DFT results

Formula & Case & Theory & Remark & Result \\
\hline
Si(100)-(2×1), with one H on each dimer atom & etch step Cl2(g) → Cl (on a further Si and a further Si) + Cl (on a further Si), with the surface's Si-Si parted (the first reaction of Cl2 near the Si-Si back bond of (*Si)SiCl3; once the site has reacted with 2 HCl), 1.18 nm² cell & transition-state theory on RPBE//r²SCAN+rVV10 & r2SCAN+rVV10 missed its lab check on barriers; a lower path may exist; another bond may react more easily & log10 r (r in s⁻¹ per free site) from the gas phase at 1 Torr, 25 °C -14.3; log10 r (r in s⁻¹ per free site) from the gas phase at 1 Torr, 250 °C -7.1; log10 r (r in s⁻¹ per free site) from the gas phase at 1 Torr, 600 °C -3.1 \\
α-cristobalite SiO2(101) with 4.9 single silanols per nm² & reaction O-HfI3* + NH3 → O-HfI2(NH2)* + HI (co-reactant's ligand exchange; following O-H* + HfI4 → O-HfI3* + HI; the grafted Hf is bonded to one O and one OH of the surface), 1.63 nm² cell & transition-state theory on RPBE//r²SCAN+rVV10 & r2SCAN+rVV10 missed its lab check on barriers; a lower path may exist; the products lie above the transition state & log10 r (r in s⁻¹ per free site), from the gas phase at 1 Torr and 200 °C -7.4; log10 r (r in s⁻¹ per free site), from the gas phase at 1 Torr and 300 °C -5.9; log10 r (r in s⁻¹ per free site), from the gas phase at 1 Torr and 400 °C -4.7; lg(k/s⁻¹), adsorbed state → TS, at 100 °C -7.2; lg(k/s⁻¹), adsorbed state → TS, at 200 °C -3.1; lg(k/s⁻¹), adsorbed state → TS, at 300 °C -0.3 \\
Si(001)-(2×1) with H on the surrounding sites and one Ge atom in the nearest non-bonded equivalent top-layer site & reaction Si2H6(g) → SiH3* + SiH3* (dissociative adsorption) at the two atoms of one dimer (bare Si and bare Si), 2.36 nm² cell & transition-state theory on HSE06-D3(BJ)//r²SCAN+rVV10 with a CCSD(T) cluster correction & r2SCAN+rVV10 missed its lab check on barriers & log10 r (r in s⁻¹ per free site), from the gas phase at 1 Torr and 400 °C 0.7; log10 r (r in s⁻¹ per free site), from the gas phase at 1 Torr and 600 °C 1.0; log10 r (r in s⁻¹ per free site), from the gas phase at 1 Torr and 800 °C 1.2; log10 r (r in s⁻¹ per free site), from the gas phase at 1 Torr and 1000 °C 1.3; lg(k/s⁻¹), adsorbed state → TS, at 400 °C 8.5; lg(k/s⁻¹), adsorbed state → TS, at 600 °C 9.2 \\